{"formula": "clean Mo(110) surface", "case": "reaction GaMe3 → C3H8Ga* + H* (by C-H scission; GaMe3 = trimethylgallium) at a full inhibitor layer of butanethiol (bound by BuSH → C4H9S* + ½ H2; 5.9 per nm²), less one molecule per cell,, lateral cell area: 1.54 nm²", "xc": "r2SCAN+rVV10", "Bader charge on the reacting Mo atom in the transition state [e]": 0.29, "Bader charge on the reacting C atom in the transition state [e]": -0.67, "Bader charge on the reacting H atom in the transition state [e]": -0.12}